{"compound": "gas-phase reaction of RhCl(PF3) with SiHCl3 giving the oxidative-addition product RhH(SiCl3)Cl(PF3)", "method": "ωB97M-V//ωB97X-D3(BJ)", "remark": "this method missed its lab check on activation energies", "enthalpy of the transition state at 298 K relative to the separated reactants for step 2 of 2 on the triplet pathway [kJ mol⁻¹]": 55.7}
{"compound": "a-In-Ga-O (cation ratio In:Ga = 2:1)", "system": "mean spectrum of 8 random O atoms, defect-free, quenched sample 2, 1 eV broadening, energy scale calibrated to ZnO's measured peak", "method": "LAK with a full core hole on r2SCAN geometries", "remark": "such values missed their lab check; a learned potential made the glass", "E_onset (O K-edge, σ = 0.25 Mb) [eV]": 531.94, "O K-edge XAS intensity-weighted average energy (IWAE, 528–548 eV) [eV]": 538.48, "O K-edge XAS peak position (1st of 2 peaks) [eV]": 534.5, "O K-edge photoabsorption peak location (no. 2 of 2) [eV]": 538.4}
{"compound": "Zn0.67Mg0.33O:La with compensating cation vacancies, layered hexagonal with the layers fixed flat, cation-site fractions 12.5% La and 6.25% vacant", "system": "stress-free, one quasi-random Zn23Mg16La6O48 cell", "method": "GGA-PBEsol", "remark": "not checked against measurements", "lattice parameter a [Å]": 3.507, "c-axis length [Å]": 4.523}
{"compound": "a-Si4O5N2", "system": "one NH3 molecule, at one cell's bottleneck, in a ring of 7 Si, 3 N and 4 O atoms, centred 1.95 Å from the nearest atom of the undisturbed glass, closest contact H to O 2.32 Å", "method": "PBE0-D3(BJ) on r2SCAN+rVV10 geometries", "remark": "not checked against measurements; a learned potential made the glass", "activation energy of permeability (peak of the lowest-barrier path across the glass, gas-phase reference) [eV]": 0.61, "bottleneck energy of the easiest diffusion path through the glass, relative to the most stable site [eV]": 2.61}
{"compound": "corundum (Al2O3)", "system": "defect pair of a substitutional Zr impurity at the Al site and an interstitial H atom, in its lowest form at each charge", "method": "HSE06 hybrid DFT", "remark": "the supercell may bias an open shell's anisotropy; not checked against measurements", "biaxial strain coefficient of the formation energy ((001) plane, tensile strain positive) in charge state -1, Fermi energy at the valence-band maximum [meV/%]": -594, "strain sensitivity of the defect formation energy under [100] uniaxial tensile stress, signed minimum over orientations (q = -1, Fermi level at VBM) [meV/%]": -214, "formation energy change per unit tensile strain under [100] uniaxial stress, highest value over orientations, q = -1, EF at the valence band maximum [meV/%]": -201}
{"compound": "F-adsorbed Cu(100) (θ = 11.8 F/nm², initially adsorbate-free surface)", "system": "1.01 nm² cell", "method": "r2SCAN+rVV10", "remark": "a rebuilt layer, which a real surface needn't reach", "mean Bader charge of added F bonded to 4 Cu [e]": -0.70, "mean bonded F-Cu interatomic distance, added F attached to 4 Cu [Å]": 2.162}
{"compound": "LiF(100) surface", "system": "ligand transfer F* + TiCl4 → Cl* + TiFCl3, which hands Cl to a top Li atom (originally bonded to 5 F), 1.18 nm² cell", "method": "r2SCAN+rVV10", "remark": "the saddle covers only part of the step", "chlorine-lithium distance in the transition-state geometry, for the bond that forms [Å]": 2.68, "titanium-fluorine distance in the transition-state geometry, for the bond that forms [Å]": 2.87, "titanium-chlorine distance in the transition-state geometry, for the bond that breaks [Å]": 2.18, "fluorine-lithium distance in the transition-state geometry, for the bond that breaks [Å]": 2.03, "lower bound on the imaginary frequency of the transition state [cm^-1]": 79}
{"compound": "hydroxylated m-ZrO2(-111) surface with 4.5 nm⁻² of bridging OH", "system": "reaction O-H* + Zr(OMe)4 → O-Zr(OMe)3* + MeOH (first ligand exchange), 1.33 nm² cell", "method": "HSE06-D3(BJ)//r2SCAN+rVV10", "calculated HOMO–LUMO gap of the thin slab before reaction (including surface states) [eV]": 5.54, "pre-reaction HOMO level of the slab relative to E_vac [eV]": -7.23, "lowest unoccupied energy level of the starting slab with respect to vacuum [eV]": -1.68, "calculated thin-slab band gap including surface states at the transition state [eV]": 5.53, "calculated final-state band gap Eg of the thin slab (with surface states, without any gas-phase product) [eV]": 5.54, "E_HOMO − E_vac of the slab after the reaction step with any gaseous product removed [eV]": -6.83}
{"compound": "a-In-Zn-O (cation ratio In:Zn = 2:1)", "system": "In atom (bonded to 6 O; 2.77 Å from the defect) at interstitial H (charge -1; as a hydroxyl; nearest metals Zn at 2.4 Å, In at 2.8 Å, In at 2.9 Å, In at 3.0 Å and In at 3.1 Å)", "method": "LAK on r2SCAN geometries", "remark": "such values missed their lab check, which had only other elements; a learned potential made the glass; metals trap two of the electrons, and in HSE06 such forms are almost never as stable as charge +1; the sign means little, as η is near 1", "¹¹⁵In nuclear quadrupole coupling constant (C_Q) [MHz]": 285}
{"compound": "gas-phase ligand exchange between RuCl2(CO)3 and Al(CH3)3 to form Ru(CH3)Cl(CO)3 and Al(CH3)2Cl", "method": "PW6B95-D3(BJ)//ωB97X-D3(BJ)", "remark": "not checked against measurements", "H(products) − H(reactants) at 298 K [kJ mol⁻¹]": -87.7}
{"compound": "hydrogenated amorphous carbon (a-C:H) with 36% H (modelled as C96H54)", "system": "reaction C-C + HBr → C-Br + H-C of one molecule with one C-C bond, at one 1.57 Å bond picked as typical, with the attacked C bonded to 1 H and 3 C, and the leaving C to 4 C at angles of 98°, 104° and 121° to the bond", "method": "PBE0-D3(BJ) on r2SCAN+rVV10 geometries", "remark": "the glass is a bond-switching model; the highest of 2 saddles; the product is barely a minimum", "calculated Eg (Γ point, TS) [eV]": 3.01}
{"compound": "wurtzite-structure AlN containing 16.7 at.% magnesium and 16.7 at.% silicon relative to total cations", "system": "(0001) film at 0% biaxial strain, one quasi-random Al32Mg8Si8N48 cell, lowest unconstrained path found for polarization reversal in 48 formula units", "method": "HSE06 on r2SCAN+rVV10 geometries", "remark": "not checked against measurements", "polarisation switching barrier [meV per formula unit]": 85.5}
{"compound": "ferroelectric orthorhombic HfO2", "system": "defect pair of a substitutional C impurity at the O site and a substitutional Ti impurity at the Hf site, charge -1, spin 1/2, on the O site with 3 Hf at a mean 2.10 Å, about C1 symmetry, nucleus: O with 3 Hf at 2.04 to 2.14 Å, 2.73 Å from the atom with the most spin", "method": "PBEsol on HSE06 geometries", "remark": "this charge is never the stable one; the electron may be partly the host's own", "¹⁷O isotropic hyperfine coupling constant [MHz]": -14.1, "A_dip(¹⁷O) (A∥ = A_iso + 2A_dip) [MHz]": -6.74, "quadrupolar coupling constant χ of oxygen-17 [MHz]": 1.50, "Voronoi atomic spin population ρ [electrons]": 0.046}
{"compound": "AlI3* dissociation to AlI2* and I* on the Al/Ni-terminated NiAl(110) surface at a preadsorbed CH2CHCH2 coverage of 3.2 nm⁻²", "system": "0.94 nm² cell", "method": "harmonic transition-state theory on rev-vdW-DF2", "remark": "this method missed its lab check on clean surfaces' barriers; the layer rearranges into a higher form than its reference, and a lower one may exist; the surface itself rearranges; may be too fast, as any rise to the separated fragments isn't counted", "log10 k_fwd (s⁻¹) at 200 °C": 8.3, "log10 k_fwd (s⁻¹) at 300 °C": 9.0, "log10 k_fwd (s⁻¹) at 400 °C": 9.5}
{"compound": "an N vacancy with added O near the interface of Si3N4 on Si(001)", "system": "2.1 Å into the amorphous Si3N4 from interface 1", "method": "HSE06 hybrid DFT", "remark": "one site in one model; the defect moves or rebonds away from this site", "M_tot (spin) for charge state -1 [μB]": 0.00, "shortest bond length of the O atom, to Si, charge state -1 [Å]": 1.632, "IAO atomic charge of O for the defect in charge state -1 [e]": -0.90}
{"compound": "the first transition state in the aqueous cleavage of the Ge-Ge bond of Ge(GeH3)2(OH)-GeH3 (a cluster model of germanium) by HF with H3O⁺", "system": "3 further explicit waters, etchant at 1 mol/L, its parts already together, associative path; at this point: Ge-F forms and H transfer", "method": "ωB97M-V/SMD//B3LYP-D4", "remark": "a structure keeps a stray imaginary mode", "WBI of the Ge–Ge bond to the leaving group": 0.97, "intrinsic atomic orbital (IAO) charge on the Ge center [e]": 0.39, "partial charge on the leaving germanium from intrinsic atomic orbital analysis [e]": 0.31, "Wiberg bond index of the forming Ge–F bond": 0.17}
{"compound": "β-Si3N4", "space_group": "P63/m", "system": "Hf on Si's site next to a vacancy of N, charge -3, on the N site with 3 Si at 1.73 to 1.74 Å", "method": "r2SCAN meta-GGA", "remark": "such values missed their lab check", "initial-state shift in N 1s core-electron binding energy (ΔCEBE) from its perfect-crystal value, for a single atom 2.4 Å from the defect center [eV]": -2.47, "mean initial-state N 1s binding energy shift of 2 atoms at 2.5 Å from the defect centre, relative to the pristine crystal [eV]": -2.41, "mean initial-state N 1s binding energy shift of 2 atoms at 3.1 Å from the defect centre, relative to the pristine crystal [eV]": -1.98, "mean initial-state N 1s binding energy shift of 2 atoms at 3.3 Å from the defect centre, relative to the pristine crystal [eV]": -1.66, "mean initial-state N 1s binding energy shift of 2 atoms at 3.4 Å from the defect centre, relative to the pristine crystal [eV]": -1.53}
{"compound": "Zn2SnO4 (P4122) with Si on 12.5% of the Sn sites (1.5×10²¹ cm⁻³)", "system": "periodic array of neutral dopants, at the undoped r2SCAN lattice, no spin-orbit coupling", "method": "HSE06 on r2SCAN geometries", "remark": "this method missed its lab check; other states lie between the host-like edges", "calculated doping-induced change in the separation of the host-like conduction and valence band edges [eV]": -0.012}
{"compound": "cleavage by aqueous H3PO4 of the Si-O bond of the SiF2-O unit in cyclic SiF2O(SiH2O) (a model cluster for strained SiO2)", "system": "3 further explicit waters, etchant at 1 mol/L, associative path", "method": "r2SCAN-D4/SMD//B3LYP-D4", "remark": "this method missed its lab check; no saddle was found, so a constrained structure stands in for it", "Gibbs free energy of the first transition state (Si-O bond formation) relative to the separated reactants at 25 °C [kJ mol⁻¹]": 30.3}
{"compound": "clean (010) surface of β-Ga2O3", "system": "Cl atom (in Cl4Si2; bonded to Si; one of 4 alike) of reacted Si2Cl6 (split into Cl4Si2 (on O) and 2 × Cl (on Ga)), coverage 0.73 per nm²", "method": "HSE06 ΔSCF on r2SCAN+rVV10 geometries", "remark": "not checked against measurements; the surface is metastable, as it has a lower form; other products may be lower", "EB(Cl 2p3/2) − EB(Cl 2p3/2, Cl bonded to Si in Si2Cl6 gas) [eV]": -1.48}
{"compound": "[Pd(C3H4N2)2(H2O)2]²⁺ complex in water", "system": "square planar, singlet, ligand bound by 2 ring N, protonated at ring N ×2; ligand, in any protonation state: imidazole", "method": "ωB97M-V/SMD//B3LYP-D4 with no outer waters", "IAO charge on Pd [e]": 0.96, "mean intrinsic atomic orbital charge per imidazole ligand [e]": 0.34, "mean IAO partial charge on the H₂O ligands [e]": 0.18, "IAO charge on the most positive H [e]": 0.448}
{"compound": "CaF2", "space_group": "Fm-3m, no. 225", "system": "defect pair of a Ca-site vacancy and interstitial F, in its lowest form at each charge", "method": "DD-r2SCAN", "remark": "not checked against measurements", "relaxation volume of the defect with charge 0 [Å3]": 11.0}
{"compound": "SiH3(NiPr2) adsorbed on Si0.5Ge0.5(100), with OH on each dimer's Si and H on its Ge, on alternate sides of the row", "system": "coverage 0.82 per nm², intact", "method": "RPBE-D3//r2SCAN+rVV10", "remark": "not checked against measurements; one random arrangement of the alloy", "adsorption energy (negative if bound) [eV]": -0.62}
{"compound": "an O vacancy near the interface of SiO2 on Si(001)", "system": "0.1 Å into the Si from interface 1, total charge +1, reaction: Si-H-Si → Si-Si + H on a nearby anion", "method": "r2SCAN meta-GGA", "remark": "one path at one site in one model; more than one step, with one saddle converged; the products have a lower arrangement; only H's modes are counted; not checked against measurements", "zero-point energy of the transition state minus that of the reactant state, with hydrogen [eV]": -0.117, "ΔZPE of the forward barrier for D [eV]": -0.083, "zero-point vibrational energy correction to the reverse activation barrier, ordinary hydrogen (¹H) [eV]": -0.192, "ZPVE correction to the reverse reaction barrier with D [eV]": -0.136, "ΔE_ZPE (reaction, H) [eV]": 0.075, "reaction-energy shift from zero-point motion for ²H [eV]": 0.053}